Calculated properties

Zn6STeSe4 (space group C2/m) by PET-MAD-S 1.6 (machine-learned potential) → Voigt–Reuss–Hill shear modulus 35.72 GPa, Young's modulus E in the Hill approximation 91.34 GPa, νH 0.279, longitudinal wave speed cL in a polycrystal 4.313 km/s, speed of sound (shear waves, polycrystal) 2.389 km/s, ΘD (elastic) 296.0 K
MgCd4Se2Te3 (space group R3m, no. 160) by MACE-MPA-0 (machine-learned potential) → Voigt–Reuss–Hill shear modulus 12.61 GPa, Young's modulus E in the Hill approximation 33.88 GPa, elastic modulus C11 57.55 GPa, elastic modulus C12 27.85 GPa, elastic modulus C13 23.22 GPa, elastic modulus C33 61.50 GPa
NiZnC6N6 (space group Fm-3m) by SG4 → Voigt–Reuss–Hill shear modulus 13.16 GPa, Young's modulus E in the Hill approximation 36.64 GPa, elastic modulus C11 100.8 GPa, elastic modulus C12 34.24 GPa, elastic modulus C44 6.26 GPa
Au8Zn2In (space group C2/m, no. 12) by MACE-MPA-0 (machine-learned potential) → Voigt–Reuss–Hill shear modulus 15.87 GPa, Young's modulus E in the Hill approximation 45.41 GPa, νH 0.430, longitudinal wave speed cL in a polycrystal 2.906 km/s, speed of sound (shear waves, polycrystal) 1.016 km/s, ΘD (elastic) 131.5 K